DFT results

With r²SCAN+rVV10, we obtain for the cesium strontium protactinium selenide Cs2SrPaSe4 (P2/m) an E above hull of 0.0 meV atom⁻¹, a cohesive energy E_c of 4.48 eV/atom, a density ρ of 5.35 g cm⁻³ and a formation enthalpy with spin-orbit coupling of -1.830 eV/atom.